{"compound": "Cu", "space_group": "Fm-3m, #225", "system": "atomic phosphorus adsorbed on the (111) surface, P adsorption midway between close-packed steps (type B, triangular microfacet), 4-fold coordinated by terrace Cu, P–P spacing 7.6 Å in the step direction, unreconstructed vicinal (332) with 11.7 Å terraces", "method": "PBEsol", "height above the unrelaxed terrace [Å]": 1.53, "shortest P-Cu distance [Å]": 2.16}